{"compound": "Pd2PtCd2S8", "space_group": "C2/m", "method": "r2SCAN", "mean distance from the S site to its first shell of neighbours [Å]": 2.484}
{"compound": "C15 EuRh2", "system": "(001) plane strained biaxially by -3.6%, remaining dimensions unchanged", "method": "BEEF-vdW", "density of states within about 0.2 eV of the Fermi level [states/eV per atom]": 2.436, "spin polarisation near the Fermi level [%]": 75.00, "largest spin moment on one atom [μB]": 6.495, "energy relative to the unstrained cell [meV/atom]": 45.64, "mean in-plane stress, positive in tension [GPa]": -11.51}
{"compound": "CrPt4AuP", "space_group": "P4/mmm", "system": "on the lattice of CrPt4CoP", "method": "HSE06", "computed band gap [eV]": 0.00}
{"compound": "NbRh2Zn", "space_group": "I4/mmm", "method": "r2SCAN", "density of states within about 0.2 eV of the Fermi level [states/eV per atom]": 0.350, "mean Fermi velocity [10⁵ m/s]": 5.926}
{"compound": "Ca4SbSe2Cl", "space_group": "I4/mmm", "method": "r2SCAN", "remark": "doubtful", "electron effective mass [electron masses]": 0.42}
{"compound": "TiMoCo6", "space_group": "P-6m2", "method": "PBEsol", "volume [Å³ per atom]": 11.0}
{"compound": "CoAuAgSn2", "space_group": "P3m1", "system": "spins antiparallel between neighbouring (10-11) planes", "method": "PBEsol", "volume [Å³ per atom]": 18.6}
{"compound": "Pd3In2Sn3", "space_group": "R-3m", "system": "at 20 GPa", "method": "MS-PBEl", "density of states within about 0.2 eV of the Fermi level [states/eV per atom]": 0.351}